Computed values

Within r2SCAN+rVV10, a surface O atom (bonded to H and Si, and to Al of the adsorbate; donating an H bond to O; 0.1 Å below the adsorbate-free surface's top heavy atom) beside the adsorbed product of the step O-AlMe2* + H → O-AlMe* + CH4 (earlier: AlMe3 monomer binds at O-H and loses Me as CH4) on α-cristobalite SiO2(101) with 4.9 single silanols per nm² (coverage 0.61 per nm²) (remark: the product may have lower forms) is found to have a bond length O-H of 0.98 Å, a bond length O-Si of 1.68 Å, a bond length O-Al (to the adsorbate) of 2.03 Å and a hydrogen-bond length from H to its acceptor (donated to O) of 2.23 Å.